DFT results

At the RPBE//r2SCAN+rVV10 level, the etch reaction CdF2(s) + Hacac(g) → CdF(acac)(g) + HF(g) of bulk solid CdF2 (Fm-3m) (remark: only r2SCAN+rVV10 has a lab check's verdict) shows an overall energy of reaction per atom etched of 1.37 eV.

At the HSE06 on r2SCAN geometries level, an O atom (bonded to 1 Ga and 2 Zn; to 1 In, 1 Ga and 1 Zn without the defect; 2.83 Å from the defect) at interstitial H (charge -1; as a hydroxyl; nearest metals Zn at 2.3 Å, Zn at 2.4 Å, Ga at 2.6 Å, Zn at 2.8 Å and Ga at 3.1 Å) in amorphous In-Ga-Zn oxide (In:Ga:Zn = 1:2:1) (remark: such values missed their lab check; a learned potential made the glass; metals trap two of the electrons, and in HSE06 such forms are almost never as stable as charge +1) shows an oxygen-17 quadrupolar coupling C_Q of 5.55 MHz.